First-principles data

With DFT (LDA), we obtain for HfSiC2 in Pm a V/N of 11.8 Å^3/atom. With PET-MAD-S 1.6+D3(BJ) (machine-learned potential), we obtain for In2GaAlP4 in R3m (uniaxial strain ε = -1.2% along [11-20]) a V/N of 22.5 Å^3/atom. With DFT-PBEsol, we obtain for Sc6HgAlC2 in P4/mmm ((001) in-plane biaxial strain of -2.25%) a V/N of 17.3 Å^3/atom. Calculations on GeBiSbSe4 in R3m ((0001) in-plane biaxial strain of -0.75%) with DFT (LDA) yield a V/N of 23.5 Å^3/atom.